Calculated properties

When the band of the Si-O stretch of OH bonded to Si (2 modes per cell) at the reacting site after the step Hf-O-H* + SiH(NMe2)3 → Hf-O-SiH(NMe2)2* + HNMe2 (earlier: HfCl4 binds at O-H and loses Cl as HCl, then H2O replaces the grafted group's Cl with OH, releasing HCl (three times)) on (101) surface of α-cristobalite SiO2 with 4.9 Q³ silanols/nm² (1.6 nm² cell) is calculated with rev-vdW-DF2 (remark: such values missed their lab check in r2SCAN+rVV10; the product may have lower forms), the harmonic freq. (intensity-weighted avg.) is 937 1/cm.